r2SCAN meta-GGA gives NaLiCaI4 in P4122 a formation energy of -1.61 eV/atom.
r2SCAN+rVV10 gives Sr₅PtSe₄ in R-3m, no. 166 a formation energy of -2.03 eV/atom.
HSE06+D3 predicts that AsPS₃ in P2₁/c, no. 14 has a formation energy of -0.16 eV/atom.
r2SCAN meta-GGA gives Cu₃Sb₂Te₃ in Pmmn, no. 59 a formation energy of -0.09 eV/atom.